DFT results

Formula & Space group & Method & Result \\
\hline
LiMnP$_{2}$S$_{6}$ & C2/c & r²SCAN+rVV10 & electron m* at 7° relative to [10$\bar{1}$] 4.2 m₀; electron mass parallel to the b-axis 8.3 m₀; electron effective mass at 23° from the normal to the bc plane 37 m₀ \\
Cs2CaMgP2 & P-4m2 & r²SCAN+rVV10 & electron eff. mass (ab plane) 0.34 m₀; electron effective mass along [001] 1.0 m₀ \\